As4GeSnZn2 in #82, neutral zinc monovacancy, site 2a at 0 0 0, Zn-rich
functional: DFT-r2SCAN
unrelaxed E_form: 2.75 eV
change in total magnetization: 0.0 μB

tin(II) tungstate in #52, neutral tin monovacancy, Sn-rich
functional: DFT-r2SCAN
unrelaxed E_form: 4.92 eV
change in total magnetization: 0.0 μB